DFT results

According to HSE06-D3(BJ)//r²SCAN+rVV10, the reaction O-H* + O-ZrBr3* → (O)2ZrBr2* + HBr (later ligand exchange; following O-H* + ZrBr4 → O-ZrBr3* + HBr; the grafted Zr is bonded to two O and one OH of the surface) on hydroxylated monoclinic ZrO2(-111) with 4.5 bridging OH/nm² (1.33 nm² simulation cell) (remark: not checked against measurements; may be largely strain) has an energy required to desorb the gaseous product of 0.64 eV. According to r²SCAN+rVV10, the reaction O-H* + As(NMe2)3 → O-As(NMe2)2* + HNMe2 (first ligand exchange) on hydroxylated α-Al2O3(0001), with 15.3 bridging OH per nm² (1.37 nm² cell) (remark: not checked against measurements; includes a rearrangement after desorption) has a ΔE_des (gaseous product) of -0.83 eV. At the RPBE//r²SCAN+rVV10 level, the etch step (*Ge)SiI3 + I(g) → *Ge• + SiI4(g) (I• breaking the last Si-Ge back bond, from the Si side) on Ge(111) with every top Ge atom bearing a single H (in-plane supercell area: 1.25 nm2) (remark: not checked against measurements; its electronic state is in doubt) shows an E_des(product) of -0.26 eV. According to r²SCAN+rVV10, the etch step (*Si)2SiBr2 → the surface without it + SiBr2(g) (SiBr2 leaving; once the site has reacted with 1 Br2) on (2×1) Si(100) with Br on every dimer atom, one each (in-plane supercell area: 1.18 nm2) (remark: this method missed its lab check on desorption; includes the strain of a crowded layer; one ligand starts as a bridge to another atom; other bonds change too) has an E_des(product) of 0.41 eV. According to HSE06-D3(BJ)//r²SCAN+rVV10, the etch step (*O)2SiF2 + HF(g) + HF(g) → (*O)SiF3 + *OH + HF(g) (HF breaking the Si-O back bond, with a second HF as the proton's relay; once the site has reacted with 1 HF) on α-cristobalite SiO2(101) with 4.9 NH2 per 100 Å² (lateral cell size: 1.63 nm²) (remark: not checked against measurements; a better way to the gas may need less; the surface is metastable, as it has a lower form) has an E_des of the gaseous product of 0.45 eV. At the rev-vdW-DF2//r²SCAN+rVV10 level, the etch step *OH + *OH → *O + H2O(g) (H2O forming from OH and a neighbouring OH; once the site has reacted with 2 HCl) on bare (111) surface of cubic bixbyite Y2O3 (lateral cell size: 1.94 nm²) (remark: not checked against measurements; a better way to the gas may need less) shows an E_des of the gaseous product of 1.27 eV. At the rev-vdW-DF2//r²SCAN+rVV10 level, the etch step *Zn + *SH + HI(g) → *Zn-I + H2S(g) (HI turning SH into H2S) on cubic (zinc-blende) ZnS(110) with one H2S per top Zn, 1/3 dissociated as SH + H (in-plane supercell area: 1.22 nm2) (remark: not checked against measurements; includes a rearrangement after desorption) shows an E_des(product) of -0.45 eV. According to HSE06-D3(BJ)//r²SCAN+rVV10, the ligand transfer F* + SiBr4 → Br* + SiFBr3, which hands Br to a top Al atom (originally bonded to 4 F and 2 O) on AlOF in amorphous form (in-plane supercell area: 1.39 nm2) (remark: not checked against measurements; includes a rearrangement after desorption; one site of one small amorphous model; the starting site has a lower form) has an E_des(product) of -0.14 eV. At the rev-vdW-DF2//r²SCAN+rVV10 level, the etch step (*N)2SiF2 + HF(g) + HF(g) → (*N)SiF3 + *NH + HF(g) (HF breaking the Si-N back bond, with a second HF as the proton's relay; once the site has reacted with 1 HF) on NH2/NH-terminated a-Si3N4 (4.3 NH2 nm⁻², 4.3 NH nm⁻²) (Si site with initial bond lengths Si-F 1.59, 1.60 Å and Si-N 1.71, 1.73 Å, breaking the 1.71 Å bond, 1.16 nm² cell) (remark: not checked against measurements; a better way to the gas may need less; its edge-sharing tetrahedra may be unusually reactive; one patch of a glass that a learned potential made; one site of one small amorphous model; the surface is metastable, as it has a lower form) shows an E_des of the gaseous product of 0.43 eV. According to rev-vdW-DF2//r²SCAN+rVV10, the etch step *OH + *OH → *O + H2O(g) (H2O forming from OH and a neighbouring OH; once the site has reacted with 2 HCl) on clean (110) facet of rutile-structured TiO2 (in-plane supercell area: 1.15 nm2) (remark: not checked against measurements; a better way to the gas may need less; sensitive to the slab's thickness) has an E_des(product) of 1.49 eV. At the r²SCAN+rVV10 level, the etch step *Ga + *AsH2 + HF(g) → *Ga-F + AsH3(g) (HF turning AsH2 into AsH3, with its F going to Ga; once the site has reacted with 2 HF) on adsorbate-free In0.5Ga0.5As(110) (lateral cell size: 1.46 nm²) (remark: not checked against measurements; a better way to the gas may need less; the alloy is an ordered stand-in) shows an E_des of the gaseous product of 0.89 eV. According to HSE06-D3(BJ)//r²SCAN+rVV10, the ligand transfer F* + MoO2Cl2 → Cl* + MoO2FCl, which hands Cl to a top Zn atom (originally bonded to 4 F and 1 O) on fluorinated wurtzite ZnO(10-10), with 11.9 F per nm² (1.34 nm² cell) (remark: not checked against measurements; includes a rearrangement after desorption; other bonds change too; the surface is metastable, as it has a lower form) has an E_des(product) of -0.01 eV. At the rev-vdW-DF2//r²SCAN+rVV10 level, the etch step *Ga + *NH + HF(g) + H2O(g) → *Ga-F + *NH-H + H2O(g) (HF splitting its H-F bond over Ga and NH, with H2O as the proton's relay) on GaN(10-10), with one NH2 on each top Ga and one H on each top N (0.99 nm² cell) (remark: not checked against measurements; a better way to the gas may need less) shows an E_des of the gaseous product of 0.84 eV. According to RPBE//r²SCAN+rVV10, the ligand transfer F* + CCl4 → Cl* + CFCl3, which hands Cl to the added Al atom (originally bonded to 5 F) on AlF3/α-AlF3(01-12) with one AlF3 unit added (in-plane supercell area: 1.92 nm2) (remark: not checked against measurements; includes a rearrangement after desorption) has an E_des(product) of -1.15 eV. At the rev-vdW-DF2//r²SCAN+rVV10 level, the ligand transfer Cl* + HCOOH → HCOO* + HCl, which hands HCOO to a top Hf atom (originally bonded to 4 O and 3 Cl) on Cl-covered monoclinic HfO2(-111), 9.2 Cl atoms/nm² (in-plane supercell area: 1.31 nm2) (remark: not checked against measurements; a far lower form of the product probably exists; includes a rearrangement after desorption; includes the strain of a crowded layer; the product has a lower form) shows an E_des(product) of -0.16 eV. At the RPBE//r²SCAN+rVV10 level, the etch step *AlBr2 + *Br → AlBr3(g) (the Al is an adatom, and takes Br from the terrace) on RuAl(110) surface carrying 1.0 Br atoms per nm² on its terrace (in-plane supercell area: 1.00 nm2) (remark: not checked against measurements; its electronic state is in doubt; r2SCAN+rVV10's magnetism here may be an artefact) shows a desorption energy of the gaseous product from its lowest adsorbed form found of 1.49 eV. According to RPBE//r²SCAN+rVV10, the etch step *Ge + *OH + HCl(g) → *Ge-Cl + H2O(g) (HCl turning OH into H2O; once the site has reacted with 1 HCl) on adsorbate-free rutile GeO2(110) (lateral cell size: 1.07 nm²) (remark: not checked against measurements; a better way to the gas may need less; sensitive to the slab's thickness) has an E_des of the gaseous product of 1.16 eV.